Within PBE0-D3(BJ)//ωB97X-D3(BJ), gaseous Bi(NMe2)3 (name: tris(dimethylamido)bismuth) (remark: not checked against measurements) is found to have a vertical ionization energy of 6.98 eV, an adiabatic ionization energy of 6.71 eV, an adiabatic electron affinity of 0.20 eV and an anion vertical detachment energy of 1.60 eV. gaseous Mo(CO)(PF3) (name: carbonyl(trifluorophosphine)molybdenum) was studied in CCSD(T)//ωB97X-D3(BJ) (remark: not checked against measurements; a ground state's spin is unsure), where its vertical ionization energy equals 7.66 eV, its vertical electron affinity equals 1.32 eV and its adiabatic electron affinity equals 1.70 eV. gaseous GaH(NMe2) (name: (dimethylamido)hydridogallium) was studied in B2GP-PLYP-D3(BJ)//ωB97X-D3(BJ) (remark: not checked against measurements), where its vertical ionization energy equals 7.69 eV, its adiabatic ionization energy equals 6.50 eV, its vertical electron affinity equals 0.73 eV, its adiabatic electron affinity equals 1.24 eV and its anion vertical detachment energy equals 1.59 eV. Within r2SCAN-D4//ωB97X-D3(BJ), gaseous MoMeF (name: fluoro(methyl)molybdenum) (remark: not checked against measurements) is found to have a vertical ionization energy of 8.26 eV, an adiabatic ionization energy of 8.14 eV and a vertical electron affinity of 0.49 eV. gaseous GaMe(NiPr2) (name: (diisopropylamido)(methyl)gallium) was studied in B2GP-PLYP-D3(BJ)//ωB97X-D3(BJ) (remark: not checked against measurements), where its vertical ionization energy equals 6.92 eV, its adiabatic ionization energy equals 5.42 eV, its vertical electron affinity equals 0.69 eV, its adiabatic electron affinity equals 1.19 eV and its anion vertical detachment energy equals 1.50 eV. gaseous Zn(NiPr2) (name: (diisopropylamido)zinc) was studied in r2SCAN-D4//ωB97X-D3(BJ) (remark: not checked against measurements), where its vertical ionization energy equals 7.04 eV, its vertical electron affinity equals 0.98 eV, its adiabatic electron affinity equals 1.23 eV and its anion vertical detachment energy equals 1.62 eV. Within ωB97M-V//ωB97X-D3(BJ), gaseous P(SiH3)3 (name: tris(silyl)phosphine) (remark: not checked against measurements) is found to have a vertical ionization energy of 9.42 eV and an adiabatic ionization energy of 8.24 eV. Within r2SCAN-D4//ωB97X-D3(BJ), gaseous Al(O)Me (name: methyloxoaluminium) (remark: not checked against measurements) is found to have a vertical ionization energy of 9.51 eV, an adiabatic ionization energy of 9.22 eV, a vertical electron affinity of 0.39 eV, an adiabatic electron affinity of 0.97 eV and an anion vertical detachment energy of 1.55 eV. gaseous W(SiMe3)F5 (name: pentafluoro(trimethylsilyl)tungsten) was studied in PBE0-D3(BJ)//ωB97X-D3(BJ) (remark: not checked against measurements), where its vertical ionization energy equals 9.58 eV, its adiabatic ionization energy (the cation is rearranged) equals 6.83 eV, its vertical electron affinity equals 1.93 eV, its adiabatic electron affinity equals 2.58 eV and its anion vertical detachment energy equals 3.31 eV. Within ωB97M-V//ωB97X-D3(BJ), gaseous AlFCl2 (name: dichlorofluoroaluminium) is found to have a vertical ionization energy of 12.26 eV and an adiabatic ionization energy of 11.65 eV. Within B2GP-PLYP-D3(BJ)//ωB97X-D3(BJ), gaseous MoCp2Me2 (name: bis(cyclopentadienyl)dimethylmolybdenum) (remark: not checked against measurements) is found to have a vertical ionization energy of 6.07 eV, an adiabatic ionization energy of 5.86 eV, an adiabatic electron affinity of -0.08 eV and an anion vertical detachment energy of 0.97 eV. Within B2GP-PLYP-D3(BJ)//ωB97X-D3(BJ), gaseous SeH(SiMe3) (name: hydrido(trimethylsilyl)selenium) (remark: not checked against measurements) is found to have a vertical ionization energy of 8.77 eV and an adiabatic ionization energy of 8.48 eV. gaseous CoCp(C2H4) (name: (cyclopentadienyl)(ethylene)cobalt) was studied in B2GP-PLYP-D3(BJ)//ωB97X-D3(BJ) (remark: not checked against measurements; spin-contaminated), where its vertical ionization energy equals 7.29 eV, its adiabatic ionization energy equals 6.66 eV, its vertical electron affinity equals 0.48 eV, its adiabatic electron affinity equals 1.02 eV and its anion vertical detachment energy equals 1.10 eV. Within r2SCAN-D4//ωB97X-D3(BJ), gaseous CoCl2(PMe3) (name: dichloro(trimethylphosphine)cobalt) (remark: not checked against measurements) is found to have a vertical ionization energy of 8.10 eV, an adiabatic ionization energy of 7.61 eV, a vertical electron affinity of 1.57 eV, an adiabatic electron affinity of 1.85 eV and an anion vertical detachment energy of 2.14 eV. gaseous LaCl3(NHMe2) (name: trichloro(dimethylamine)lanthanum) was studied in r2SCAN-D4//ωB97X-D3(BJ) (remark: not checked against measurements), where its vertical ionization energy equals 9.68 eV, its adiabatic ionization energy (the cation is in loosely held pieces) equals 8.51 eV, its vertical electron affinity equals 0.27 eV, its adiabatic electron affinity equals 0.72 eV and its anion vertical detachment energy equals 1.28 eV. gaseous GeMe2Cl (name: chlorodimethylgermanium) was studied in r2SCAN-D4//ωB97X-D3(BJ) (remark: not checked against measurements), where its vertical ionization energy equals 8.02 eV, its adiabatic ionization energy equals 7.00 eV, its vertical electron affinity equals 1.07 eV, its adiabatic electron affinity equals 1.91 eV and its anion vertical detachment energy equals 2.47 eV. Within PBE0-D3(BJ)//ωB97X-D3(BJ), gaseous RhCp(CO)(NMe3) (name: carbonyl(cyclopentadienyl)(trimethylamine)rhodium) (remark: not checked against measurements) is found to have a vertical ionization energy of 6.19 eV, an adiabatic ionization energy of 5.99 eV, an adiabatic electron affinity of 0.13 eV and an anion vertical detachment energy of 1.25 eV. Within PBE0-D3(BJ)//ωB97X-D3(BJ), gaseous WO2(NEtMe)2 (name: bis(ethylmethylamido)dioxotungsten) (remark: not checked against measurements) is found to have a vertical ionization energy of 8.02 eV, an adiabatic ionization energy of 7.86 eV, an adiabatic electron affinity of 0.45 eV and an anion vertical detachment energy of 1.47 eV. gaseous Pt(CO) (name: carbonylplatinum) was studied in r2SCAN-D4//ωB97X-D3(BJ) (remark: not checked against measurements), where its vertical ionization energy equals 9.43 eV, its vertical electron affinity equals 1.21 eV, its adiabatic electron affinity equals 1.28 eV and its anion vertical detachment energy equals 1.28 eV. Within B2GP-PLYP-D3(BJ)//ωB97X-D3(BJ), gaseous Ir(NMe2) (name: (dimethylamido)iridium) (remark: not checked against measurements) is found to have a vertical ionization energy of 7.51 eV. Within ωB97M-V//ωB97X-D3(BJ), gaseous BBr3(py) (name: tribromo(pyridine)boron) (remark: not checked against measurements) is found to have a vertical ionization energy of 9.18 eV, an adiabatic ionization energy of 8.69 eV, a vertical electron affinity of 1.07 eV, an adiabatic electron affinity of 1.52 eV and an anion vertical detachment energy of 1.75 eV. Within r2SCAN-D4//ωB97X-D3(BJ), gaseous Ga(allyl)Me2 (name: (allyl)dimethylgallium) (remark: not checked against measurements) is found to have a vertical ionization energy of 8.15 eV, an adiabatic ionization energy of 7.34 eV, an adiabatic electron affinity of 0.25 eV and an anion vertical detachment energy of 0.96 eV. Within B2GP-PLYP-D3(BJ)//ωB97X-D3(BJ), gaseous Lu(OH)3 (name: trihydroxolutetium) (remark: not checked against measurements) is found to have a vertical ionization energy of 10.37 eV, an adiabatic ionization energy of 9.88 eV, a vertical electron affinity of 0.17 eV, an adiabatic electron affinity of 0.46 eV and an anion vertical detachment energy of 0.65 eV. gaseous SnMe3(OSiH3) (name: trimethyl(siloxo)tin) was studied in PBE0-D3(BJ)//ωB97X-D3(BJ) (remark: not checked against measurements), where its vertical ionization energy equals 9.36 eV and its adiabatic ionization energy equals 8.79 eV. Within CCSD(T)//ωB97X-D3(BJ), gaseous InCl(NH2) (name: amidochloroindium) (remark: not checked against measurements) is found to have a vertical ionization energy of 8.44 eV, an adiabatic ionization energy of 7.44 eV, a vertical electron affinity of 2.11 eV, an adiabatic electron affinity of 2.62 eV and an anion vertical detachment energy of 3.04 eV. gaseous Ge(OH)(acac) (name: (acetylacetonato)(hydroxo)germanium) was studied in PBE0-D3(BJ)//ωB97X-D3(BJ) (remark: not checked against measurements), where its vertical ionization energy equals 8.55 eV, its adiabatic ionization energy equals 7.86 eV, its vertical electron affinity equals 0.15 eV, its adiabatic electron affinity equals 0.70 eV and its anion vertical detachment energy equals 1.13 eV. gaseous GaOF (name: fluorooxogallium) was studied in r2SCAN-D4//ωB97X-D3(BJ) (remark: not checked against measurements), where its vertical ionization energy equals 10.79 eV, its adiabatic ionization energy equals 10.56 eV, its vertical electron affinity equals 0.98 eV, its adiabatic electron affinity equals 1.81 eV and its anion vertical detachment energy equals 2.79 eV. Within PBE0-D3(BJ)//ωB97X-D3(BJ), gaseous Ti(SiH3)(OMe)3 (name: trimethoxo(silyl)titanium) (remark: not checked against measurements) is found to have a vertical ionization energy of 8.33 eV, an adiabatic ionization energy (the cation is rearranged) of 6.36 eV, an adiabatic electron affinity of 0.87 eV and an anion vertical detachment energy of 1.65 eV. gaseous SeCl(NEtMe) (name: chloro(ethylmethylamido)selenium) was studied in CCSD(T)//ωB97X-D3(BJ) (remark: not checked against measurements), where its vertical ionization energy equals 8.68 eV, its adiabatic electron affinity (the anion is in loosely held pieces) equals 1.67 eV and its anion vertical detachment energy (the anion is in loosely held pieces) equals 4.19 eV. gaseous Ga(NH2) (name: amidogallium) was studied in ωB97M-V//ωB97X-D3(BJ), where its vertical ionization energy equals 9.14 eV. gaseous Hf(SH)3 (name: tris(sulfanyl)hafnium) was studied in r2SCAN-D4//ωB97X-D3(BJ) (remark: not checked against measurements), where its vertical ionization energy equals 7.38 eV, its adiabatic ionization energy equals 6.95 eV, its vertical electron affinity equals 0.98 eV, its adiabatic electron affinity (the anion is rearranged) equals 3.47 eV and its anion vertical detachment energy (the anion is rearranged) equals 4.42 eV. Within B2GP-PLYP-D3(BJ)//ωB97X-D3(BJ), gaseous Zn(allyl)Me (name: (allyl)(methyl)zinc) (remark: not checked against measurements) is found to have a vertical ionization energy of 8.30 eV and an adiabatic ionization energy of 7.81 eV.